Q: What does DFT-r2SCAN give for BaHfSnTe₅ (#1)?
A: The density is 6.17 g/cm³, the energy above competing phases is 67 meV/atom, the cohesive energy is 3.80 eV/atom and the states at Fermi level is 0.14 per eV per atom.

Task: estimate the r2SCAN+U+rVV10 result for CoMoF₆ (#148).
Answer: density 4.40 g/cm³ and energy above competing phases -26 meV/atom

Task: estimate the DFT-r2SCAN result for Ti5MnSb3 (P63/mcm).
Answer: density 6.84 g/cm³, energy above competing phases 33 meV/atom, cohesive energy 4.29 eV/atom and states at Fermi level 0.66 per eV per atom

Task: estimate the r2SCAN+rVV10 result for NbMn2 (P63/mmc).
Answer: density 7.76 g/cm³, energy above competing phases -36 meV/atom, cohesive energy 4.63 eV/atom and states at Fermi level 0.77 per eV per atom

Q: What does DFT-PBEsol give for Mn4Fe3S7 (Pmmn)?
A: The density is 4.30 g/cm³, the energy above competing phases is 60 meV/atom and the states at Fermi level is 0.69 per eV per atom.

Q: What does r2SCAN+rVV10 give for BiRuF₇ (#58)?
A: The density is 5.92 g/cm³, the energy above competing phases is 21 meV/atom and the cohesive energy is 3.96 eV/atom.

Q: What does DFT-PBEsol give for Li2NiB2 (P4/mbm)?
A: The density is 3.29 g/cm³, the energy above competing phases is 428 meV/atom and the states at Fermi level is 0.38 per eV per atom.

Q: What does r2SCAN+U give for BaCuFeF₆ (#14)?
A: The density is 5.01 g/cm³ and the energy above competing phases is 74 meV/atom.

Q: What does r2SCAN+U+rVV10 give for NiMo₂O₇ (#15)?
A: The density is 5.38 g/cm³ and the energy above competing phases is 11 meV/atom.

Task: estimate the r2SCAN+U result for VO₂ (#63).
Answer: density 3.86 g/cm³ and energy above competing phases 25 meV/atom
In experiments on VO2 (P21/c), the density is 4.65 g/cm³ (specific gravity).

Q: What does DFT-r2SCAN give for LaRuSiO₅ (#19)?
A: The density is 5.95 g/cm³, the energy above competing phases is 115 meV/atom and the cohesive energy is 6.26 eV/atom.

Task: estimate the DFT-r2SCAN result for ZrNb2O5 (I-4m2).
Answer: density 5.70 g/cm³, energy above competing phases 77 meV/atom, cohesive energy 7.04 eV/atom and states at Fermi level 0.16 per eV per atom

Q: What does r2SCAN+rVV10 give for PtSi₂O₆ (#2)?
A: The density is 5.20 g/cm³, the energy above competing phases is 108 meV/atom and the cohesive energy is 5.80 eV/atom.

Task: estimate the DFT-r2SCAN result for SnSi₆ (#11).
Answer: density 3.12 g/cm³, energy above competing phases 60 meV/atom, cohesive energy 4.41 eV/atom and states at Fermi level 0.06 per eV per atom

Task: estimate the DFT-r2SCAN result for Cs₄AgAu₃ (#229).
Answer: density 6.39 g/cm³, energy above competing phases 42 meV/atom and cohesive energy 2.22 eV/atom

Task: estimate the r2SCAN+rVV10 result for delafossite CuRhO₂ (#166).
Answer: density 7.12 g/cm³ and cohesive energy 4.73 eV/atom

Task: estimate the r2SCAN+U+rVV10 result for CrSnSeO₄ (#1).
Answer: density 5.25 g/cm³ and energy above competing phases 218 meV/atom

Task: estimate the DFT-r2SCAN result for AlO(NO₃) (#4).
Answer: density 1.90 g/cm³, energy above competing phases 45 meV/atom and cohesive energy 4.72 eV/atom

Task: estimate the r2SCAN+rVV10 result for RbBC8 (Pm).
Answer: density 2.31 g/cm³, energy above competing phases 4 meV/atom and cohesive energy 6.98 eV/atom

Task: estimate the DFT-r2SCAN result for Zr3VPd4Pb4 (P-43m).
Answer: density 9.98 g/cm³, energy above competing phases 95 meV/atom, cohesive energy 4.56 eV/atom and states at Fermi level 0.14 per eV per atom

Q: What does r2SCAN+rVV10 give for Nb₃InBi (#51)?
A: The density is 9.41 g/cm³, the energy above competing phases is 151 meV/atom, the cohesive energy is 5.05 eV/atom and the states at Fermi level is 0.74 per eV per atom.

Task: estimate the r2SCAN+rVV10 result for Ti3AlP4 (R-3m).
Answer: density 3.88 g/cm³, energy above competing phases 168 meV/atom, cohesive energy 5.10 eV/atom and states at Fermi level 0.39 per eV per atom

Task: estimate the DFT-r2SCAN result for Ba₂NiRuTe₆ (#11).
Answer: density 6.53 g/cm³, energy above competing phases 211 meV/atom, cohesive energy 3.69 eV/atom and states at Fermi level 0.36 per eV per atom

Q: What does r2SCAN+rVV10 give for K3MoO5 (I4/m)?
A: The density is 2.86 g/cm³, the energy above competing phases is 21 meV/atom and the cohesive energy is 4.60 eV/atom.